transition-state theory on rev-vdW-DF2//r2SCAN+rVV10 run on clean (0001) surface of ruthenium, reaction Hf(NMe2)4 → C8H23HfN4* + H* (by C-H scission; Hf(NMe2)4 = tetrakis(dimethylamido)hafnium) at a full inhibitor layer of butanal (bound by butanal → C4H7O* + ½ H2; 3.8 per nm²), 1.57 nm² supercell, gas pressure 10 Pa (remark: not checked against measurements; a product has no bond to the surface, and might desorb; assumes that the H is carried off; with estimated vibrations) finished: log10 of the site-normalised net rate (s⁻¹) at 150 °C, parallel reactions not considered = -13.8, log10 of the site-normalised net rate (s⁻¹) at 250 °C, parallel reactions not considered = -12.5, log10 of the site-normalised net rate (s⁻¹) at 350 °C, parallel reactions not considered = -11.5
PBE0-D3(BJ)/SMD//B3LYP-D4 with no outer waters run on the aqueous equilibrium [La(H2O)9]³⁺ + H3SiO4⁻ ⇌ [La(H3SiO4)(H2O)7]²⁺ + 2 H2O, ligand, in any protonation state: silicate (remark: the same calculation in ωB97M-V/SMD missed its lab check; the method's mean absolute error on like measurements is 8.8 log units) finished: log10 of the association constant at 25 °C = 10.2